Relaxed structures from a DFT study of Se on Si's site at the Lomer edge dislocation in Si (Fd-3m)

They can include metastable forms and reference structures, such as a clean host or a free molecule. Learned potentials proposed many of the starting structures, and made any amorphous part.

The defect in the dipole's cell (SeSi559, charge +1, net moment 1 μB), relaxed in r2SCAN:
560
Lattice="19.118 -19.3038 -1.9265 19.1181 19.3038 1.9234 0 0 15.3992" pbc="T T T"
Si 19.209 -17.246 0
Si 21.224 -15.862 -0.001
Si 17.399 -15.84 -0.001
Si 15.891 -11.687 -0.002
Si 19.63 -11.737 -0.002
Si 23.472 -11.725 -0.003
Si 12.125 -11.564 0
Si 25.452 -10.359 -0.003
Si 10.195 -10.296 0
Si 14.048 -10.299 0
Si 17.78 -10.323 -0.002
Si 21.552 -10.341 -0.003
Si 8.276 -6.476 0.001
Si 12.112 -6.477 0
Si 15.818 -6.317 0
Si 19.517 -6.198 0
Si 23.39 -6.149 -0.012
Si 31.332 -6.073 0.021
Si 27.377 -6.008 -0.022
Si 10.194 -5.24 0
Si 6.496 -5.025 0
Si 13.893 -5.026 0
Si 17.565 -4.817 -0.001
Si 21.374 -4.801 0
Si 25.29 -4.712 -0.001
Si 33.379 -4.75 0.003
Si 29.401 -4.611 0.02
Si 9.001 -1.245 -0.001
Si 11.38 -1.246 0
Si 5.42 -0.764 0.001
Si 14.956 -0.763 0
Si 1.558 -0.708 0.001
Si 18.812 -0.704 0.003
Si 22.655 -0.65 0.017
Si 35.934 -0.667 0
Si 32.01 -0.554 0.002
Si 26.522 -0.414 0.098
Si 18.86 -18.591 1.924
Si 17.584 -14.485 1.924
Si 21.4 -14.491 1.923
Si 19.535 -13.104 1.923
Si 23.4 -13.128 1.923
Si 15.823 -13.002 1.922
Si 10.195 -9.018 1.925
Si 14.045 -9.018 1.926
Si 17.778 -8.989 1.924
Si 21.552 -8.946 1.919
Si 25.455 -8.917 1.917
Si 29.319 -8.917 1.92
Si 8.265 -7.751 1.925
Si 12.125 -7.751 1.925
Si 15.888 -7.629 1.926
Si 19.62 -7.564 1.924
Si 23.472 -7.555 1.919
Si 27.383 -7.46 1.914
Si 10.192 -3.994 1.924
Si 6.585 -3.724 1.925
Si 13.799 -3.725 1.924
Si 17.374 -3.461 1.924
Si 21.193 -3.434 1.926
Si 25.136 -3.33 1.929
Si 33.488 -3.347 1.924
Si 29.341 -3.104 1.907
Si 8.504 -2.478 1.925
Si 11.88 -2.478 1.925
Si 4.992 -2.097 1.925
Si 15.389 -2.096 1.924
Si 19.177 -2.049 1.925
Si 23.027 -2.012 1.929
Si 35.588 -2.019 1.923
Si 27.04 -1.903 1.909
Si 31.596 -1.896 1.924
Si 7.94 1.899 1.925
Si 12.438 1.898 1.925
Si 3.945 2.025 1.925
Si 16.432 2.026 1.926
Si 20.281 2.065 1.931
Si 34.533 2.1 1.924
Si 27.607 2.455 1.918
Si 30.997 2.455 1.913
Si 10.189 3.116 1.925
Si 6.047 3.348 1.925
Si 14.33 3.347 1.925
Si 18.27 3.444 1.926
Si 22.079 3.485 1.934
Si 25.694 3.72 1.921
Si 32.92 3.707 1.917
Si 29.306 3.968 1.911
Si 8.259 7.492 1.924
Si 12.131 7.488 1.925
Si 16.038 7.57 1.925
Si 19.876 7.568 1.926
Si 23.612 7.624 1.926
Si 27.381 7.744 1.924
Si 10.197 8.934 1.925
Si 14.062 8.933 1.926
Si 17.955 8.959 1.926
Si 21.724 8.985 1.925
Si 25.458 9.007 1.924
Si 23.69 12.989 1.924
Si 16.141 13.126 1.93
Si 19.994 13.104 1.926
Si 18.137 14.495 1.926
Si 21.942 14.486 1.924
Si 24.059 2.136 1.955
Si 19.207 -17.246 3.848
Si 21.223 -15.861 3.848
Si 17.397 -15.841 3.848
Si 15.889 -11.69 3.849
Si 19.631 -11.735 3.847
Si 23.473 -11.722 3.846
Si 12.119 -11.575 3.849
Si 25.452 -10.354 3.845
Si 14.043 -10.307 3.849
Si 17.778 -10.325 3.849
Si 21.554 -10.338 3.845
Si 8.274 -6.475 3.849
Si 12.112 -6.476 3.849
Si 15.82 -6.315 3.849
Si 19.521 -6.196 3.848
Si 23.39 -6.159 3.847
Si 27.354 -6.022 3.845
Si 31.285 -6.032 3.845
Si 10.193 -5.239 3.849
Si 6.493 -5.025 3.85
Si 13.894 -5.026 3.849
Si 17.569 -4.817 3.848
Si 21.383 -4.805 3.849
Si 25.284 -4.736 3.849
Si 33.349 -4.742 3.849
Si 29.317 -4.562 3.843
Si 9.001 -1.245 3.849
Si 11.382 -1.246 3.85
Si 14.965 -0.764 3.849
Si 35.917 -0.667 3.848
Si 26.649 -0.536 3.843
Si 31.976 -0.547 3.849
Si 7.548 0.548 3.849
Si 12.833 0.547 3.849
Si 3.61 0.671 3.85
Si 16.769 0.672 3.849
Si 20.638 0.715 3.849
Si 34.109 0.766 3.848
Si 28.123 1.235 3.846
Si 30.506 1.232 3.847
Si 10.191 4.578 3.849
Si 6.172 4.747 3.849
Si 25.607 5.02 3.848
Si 33.013 5.011 3.844
Si 29.307 5.218 3.84
Si 8.232 6.044 3.849
Si 23.678 6.308 3.848
Si 27.393 6.465 3.846
Si 31.228 6.457 3.843
Si 25.461 10.289 3.85
Si 23.619 11.678 3.849
Si 22.127 15.843 3.849
Si 18.308 15.866 3.85
Si 20.32 17.252 3.849
Si 5.416 -0.764 3.85
Si 1.549 -0.708 3.85
Si 18.831 -0.707 3.85
Si 22.701 -0.66 3.853
Si 24.509 0.771 3.851
Si 14.211 4.745 3.85
Si 18.102 4.812 3.851
Si 21.911 4.832 3.858
Si 12.151 6.041 3.85
Si 16.103 6.17 3.851
Si 19.963 6.205 3.853
Si 17.965 10.346 3.852
Si 21.73 10.317 3.85
Si 14.078 10.354 3.86
Si 16.051 11.728 3.854
Si 19.888 11.739 3.851
Si 12.161 11.797 3.866
Si 18.86 -18.591 5.773
Si 17.585 -14.484 5.772
Si 21.401 -14.489 5.772
Si 19.537 -13.102 5.772
Si 23.401 -13.125 5.772
Si 15.823 -13.002 5.775
Si 10.194 -9.017 5.773
Si 14.045 -9.018 5.771
Si 17.778 -8.988 5.773
Si 21.549 -8.95 5.772
Si 25.45 -8.922 5.772
Si 29.314 -8.916 5.772
Si 8.264 -7.75 5.774
Si 12.124 -7.751 5.773
Si 15.888 -7.629 5.772
Si 19.621 -7.563 5.773
Si 23.467 -7.562 5.772
Si 27.378 -7.471 5.772
Si 10.192 -3.994 5.774
Si 6.584 -3.723 5.774
Si 13.8 -3.725 5.774
Si 17.378 -3.461 5.773
Si 21.202 -3.434 5.773
Si 25.152 -3.336 5.772
Si 33.475 -3.344 5.772
Si 29.321 -3.104 5.772
Si 8.504 -2.478 5.774
Si 11.88 -2.479 5.774
Si 4.99 -2.098 5.775
Si 15.392 -2.098 5.773
Si 19.184 -2.052 5.773
Si 23.042 -2.018 5.773
Si 35.58 -2.02 5.772
Si 27.051 -1.898 5.772
Si 31.58 -1.897 5.772
Si 7.94 1.898 5.774
Si 12.44 1.898 5.774
Si 3.944 2.025 5.774
Si 16.438 2.025 5.773
Si 20.294 2.058 5.772
Si 24.092 2.106 5.773
Si 34.53 2.099 5.772
Si 27.62 2.47 5.772
Si 31.001 2.468 5.772
Si 10.189 3.116 5.774
Si 6.047 3.349 5.774
Si 14.333 3.346 5.774
Si 18.279 3.439 5.773
Si 22.103 3.465 5.773
Si 25.699 3.717 5.772
Si 32.924 3.713 5.772
Si 29.311 3.981 5.772
Si 8.258 7.493 5.773
Si 12.129 7.49 5.774
Si 16.04 7.567 5.779
Si 19.874 7.571 5.775
Si 23.616 7.62 5.773
Si 27.384 7.738 5.773
Si 10.193 8.937 5.773
Si 14.064 8.928 5.782
Si 17.954 8.959 5.776
Si 21.727 8.981 5.774
Si 25.461 9.003 5.773
Si 29.313 9.004 5.773
Si 23.685 12.991 5.773
Si 16.121 13.135 5.775
Si 19.984 13.108 5.774
Si 18.121 14.497 5.774
Si 21.934 14.487 5.774
Si 19.21 -17.245 7.696
Si 21.224 -15.861 7.696
Si 17.399 -15.839 7.696
Si 15.891 -11.687 7.699
Si 19.631 -11.736 7.699
Si 23.473 -11.723 7.699
Si 12.125 -11.564 7.697
Si 25.452 -10.355 7.7
Si 10.195 -10.297 7.698
Si 14.048 -10.3 7.697
Si 17.78 -10.324 7.698
Si 21.554 -10.338 7.699
Si 8.274 -6.476 7.699
Si 12.112 -6.476 7.698
Si 15.819 -6.316 7.697
Si 19.521 -6.196 7.697
Si 23.39 -6.159 7.698
Si 27.354 -6.022 7.7
Si 31.285 -6.032 7.7
Si 10.193 -5.24 7.698
Si 6.493 -5.025 7.698
Si 13.894 -5.026 7.698
Si 17.568 -4.818 7.697
Si 21.383 -4.805 7.696
Si 25.284 -4.736 7.696
Si 33.349 -4.742 7.696
Si 29.317 -4.562 7.702
Si 9.001 -1.245 7.698
Si 11.382 -1.246 7.699
Si 5.416 -0.764 7.699
Si 14.965 -0.764 7.697
Si 1.549 -0.708 7.699
Si 18.831 -0.707 7.696
Si 22.701 -0.66 7.693
Si 35.917 -0.667 7.695
Si 26.649 -0.536 7.702
Si 31.976 -0.547 7.695
Si 7.548 0.547 7.699
Si 12.833 0.547 7.698
Si 3.61 0.671 7.699
Si 16.769 0.671 7.697
Si 20.638 0.715 7.696
Si 24.509 0.771 7.695
Si 34.109 0.766 7.696
Si 28.123 1.235 7.698
Si 30.506 1.232 7.698
Si 10.19 4.578 7.698
Si 6.172 4.748 7.698
Si 14.21 4.744 7.698
Si 18.105 4.808 7.696
Si 21.912 4.831 7.689
Si 25.608 5.019 7.697
Si 33.013 5.01 7.701
Si 29.307 5.218 7.705
Si 8.231 6.045 7.698
Si 12.149 6.042 7.698
Si 16.108 6.163 7.698
Si 19.964 6.203 7.694
Si 23.679 6.307 7.698
Si 27.394 6.464 7.699
Si 31.228 6.456 7.701
Si 17.959 10.349 7.699
Si 21.727 10.319 7.697
Si 25.46 10.29 7.697
Si 14.062 10.373 7.699
Si 16.043 11.735 7.699
Si 19.883 11.741 7.698
Si 23.617 11.678 7.697
Si 12.134 11.828 7.699
Si 22.124 15.843 7.698
Si 18.301 15.867 7.699
Si 20.316 17.252 7.698
Si 18.869 -18.589 9.621
Si 17.584 -14.485 9.623
Si 21.4 -14.491 9.622
Si 19.535 -13.104 9.623
Si 23.4 -13.128 9.622
Si 15.825 -13 9.624
Si 10.194 -9.017 9.623
Si 14.046 -9.016 9.623
Si 17.778 -8.988 9.623
Si 21.552 -8.946 9.626
Si 25.455 -8.917 9.627
Si 29.319 -8.917 9.624
Si 8.264 -7.75 9.623
Si 12.125 -7.751 9.623
Si 15.889 -7.628 9.623
Si 19.621 -7.563 9.622
Si 23.472 -7.555 9.626
Si 27.383 -7.46 9.631
Si 10.192 -3.994 9.623
Si 6.585 -3.724 9.623
Si 13.799 -3.726 9.623
Si 17.373 -3.462 9.621
Si 21.193 -3.434 9.62
Si 25.136 -3.33 9.616
Si 33.488 -3.347 9.62
Si 29.341 -3.104 9.637
Si 8.505 -2.478 9.623
Si 11.88 -2.479 9.624
Si 4.992 -2.097 9.624
Si 15.389 -2.097 9.622
Si 19.177 -2.049 9.621
Si 23.027 -2.012 9.617
Si 35.588 -2.019 9.62
Si 27.04 -1.903 9.636
Si 31.596 -1.896 9.62
Si 7.94 1.899 9.623
Si 12.438 1.898 9.623
Si 3.945 2.025 9.623
Si 16.432 2.026 9.621
Si 20.282 2.064 9.616
Si 24.059 2.136 9.591
Si 34.534 2.1 9.619
Si 27.607 2.455 9.627
Si 30.997 2.455 9.632
Si 10.188 3.116 9.623
Si 6.047 3.349 9.623
Si 14.33 3.347 9.623
Si 18.271 3.442 9.622
Si 22.08 3.484 9.613
Si 25.694 3.719 9.625
Si 32.92 3.707 9.627
Si 29.306 3.968 9.634
Si 8.258 7.493 9.624
Si 12.129 7.489 9.623
Si 16.04 7.566 9.618
Si 19.876 7.567 9.62
Si 23.613 7.623 9.619
Si 27.381 7.743 9.621
Si 10.193 8.937 9.624
Si 14.064 8.928 9.616
Si 17.955 8.956 9.62
Si 21.724 8.983 9.621
Si 25.458 9.007 9.621
Si 23.685 12.991 9.622
Si 16.121 13.135 9.623
Si 19.984 13.107 9.622
Si 18.122 14.496 9.623
Si 21.934 14.486 9.622
Si 26.522 -0.414 11.447
Si 19.209 -17.246 11.548
Si 21.224 -15.862 11.547
Si 17.399 -15.84 11.548
Si 15.891 -11.686 11.548
Si 19.63 -11.737 11.548
Si 23.472 -11.725 11.547
Si 12.124 -11.564 11.548
Si 25.452 -10.359 11.547
Si 10.194 -10.296 11.549
Si 14.047 -10.3 11.548
Si 17.78 -10.323 11.548
Si 21.552 -10.341 11.547
Si 8.276 -6.476 11.548
Si 12.113 -6.476 11.548
Si 15.819 -6.316 11.547
Si 19.517 -6.198 11.546
Si 31.332 -6.073 11.523
Si 10.194 -5.24 11.548
Si 6.496 -5.025 11.548
Si 13.893 -5.026 11.548
Si 17.565 -4.816 11.547
Si 21.375 -4.801 11.546
Si 33.38 -4.75 11.541
Si 25.29 -4.711 11.546
Si 29.401 -4.61 11.525
Si 9.001 -1.246 11.548
Si 11.38 -1.247 11.548
Si 5.42 -0.764 11.548
Si 14.956 -0.764 11.547
Si 1.558 -0.708 11.548
Si 18.812 -0.705 11.544
Si 22.656 -0.651 11.529
Si 35.934 -0.667 11.544
Si 32.01 -0.554 11.542
Si 7.549 0.548 11.548
Si 12.828 0.548 11.548
Si 3.615 0.672 11.548
Si 16.758 0.675 11.546
Si 20.61 0.726 11.543
Si 24.419 0.832 11.527
Si 34.126 0.767 11.544
Si 10.191 4.578 11.548
Si 6.172 4.747 11.549
Si 14.21 4.744 11.548
Si 18.101 4.812 11.546
Si 21.91 4.833 11.543
Si 25.602 5.029 11.543
Si 33.014 5.014 11.548
Si 29.31 5.234 11.546
Si 8.232 6.044 11.548
Si 12.151 6.041 11.548
Si 16.103 6.17 11.547
Si 19.961 6.205 11.546
Si 23.673 6.314 11.546
Si 27.391 6.47 11.547
Si 31.233 6.466 11.545
Si 17.966 10.344 11.545
Si 21.73 10.317 11.546
Si 25.46 10.29 11.546
Si 14.078 10.353 11.538
Si 16.052 11.727 11.543
Si 19.888 11.738 11.546
Si 23.618 11.678 11.546
Si 12.161 11.797 11.532
Si 22.127 15.843 11.547
Si 18.308 15.866 11.547
Si 20.321 17.252 11.547
Si 23.39 -6.149 11.557
Si 27.377 -6.008 11.567
Si 28.123 1.239 11.576
Si 30.513 1.208 11.559
Si 18.869 -18.589 13.475
Si 17.584 -14.485 13.473
Si 21.4 -14.492 13.472
Si 19.535 -13.105 13.472
Si 23.4 -13.129 13.472
Si 15.825 -13 13.473
Si 10.194 -9.016 13.474
Si 14.046 -9.016 13.473
Si 17.778 -8.988 13.473
Si 21.549 -8.949 13.472
Si 25.453 -8.923 13.472
Si 29.323 -8.921 13.472
Si 12.125 -7.75 13.473
Si 8.264 -7.75 13.474
Si 15.889 -7.627 13.473
Si 19.621 -7.562 13.472
Si 23.469 -7.562 13.472
Si 27.385 -7.475 13.472
Si 10.191 -3.995 13.474
Si 6.591 -3.726 13.474
Si 13.791 -3.727 13.473
Si 17.351 -3.464 13.473
Si 21.131 -3.442 13.472
Si 33.61 -3.371 13.472
Si 24.929 -3.333 13.472
Si 29.803 -3.328 13.472
Si 8.507 -2.478 13.473
Si 11.876 -2.479 13.474
Si 5.003 -2.097 13.474
Si 15.376 -2.096 13.473
Si 19.142 -2.044 13.473
Si 22.917 -1.982 13.473
Si 35.656 -2.024 13.472
Si 31.769 -1.924 13.472
Se 26.755 -1.759 13.472
Si 7.941 1.898 13.473
Si 12.437 1.898 13.473
Si 3.945 2.025 13.474
Si 16.431 2.027 13.473
Si 20.28 2.066 13.473
Si 24.06 2.143 13.473
Si 34.532 2.1 13.471
Si 27.609 2.5 13.472
Si 30.996 2.464 13.472
Si 10.189 3.116 13.473
Si 6.048 3.348 13.473
Si 14.329 3.348 13.473
Si 18.268 3.445 13.473
Si 22.077 3.487 13.473
Si 25.684 3.737 13.472
Si 32.922 3.71 13.472
Si 29.316 3.992 13.472
Si 8.259 7.492 13.474
Si 12.131 7.488 13.473
Si 16.038 7.57 13.473
Si 19.875 7.568 13.473
Si 23.612 7.624 13.472
Si 27.38 7.744 13.472
Si 10.197 8.934 13.473
Si 14.062 8.932 13.472
Si 17.954 8.959 13.473
Si 21.723 8.985 13.472
Si 25.457 9.008 13.472
Si 23.689 12.99 13.471
Si 16.141 13.125 13.467
Si 19.994 13.104 13.471
Si 18.137 14.495 13.471
Si 21.942 14.487 13.472
Si 7.549 0.548 15.399
Si 12.828 0.549 15.399
Si 3.615 0.672 15.4
Si 16.758 0.675 15.399
Si 20.609 0.727 15.402
Si 24.419 0.832 15.418
Si 34.125 0.767 15.399
Si 28.123 1.239 15.367
Si 30.513 1.208 15.386
Si 10.191 4.578 15.399
Si 6.172 4.746 15.398
Si 14.21 4.744 15.399
Si 18.101 4.813 15.399
Si 21.91 4.833 15.403
Si 25.602 5.029 15.401
Si 33.014 5.014 15.396
Si 29.311 5.234 15.398
Si 8.232 6.043 15.399
Si 12.152 6.041 15.399
Si 16.103 6.17 15.399
Si 19.961 6.206 15.4
Si 23.673 6.314 15.399
Si 27.391 6.471 15.398
Si 31.233 6.466 15.398
Si 17.964 10.346 15.399
Si 21.729 10.318 15.398
Si 25.46 10.291 15.398
Si 14.072 10.364 15.399
Si 16.05 11.732 15.399
Si 19.887 11.74 15.398
Si 23.618 11.679 15.398
Si 12.151 11.815 15.399
Si 22.145 15.84 15.398
Si 18.355 15.858 15.398
Si 20.347 17.251 15.398
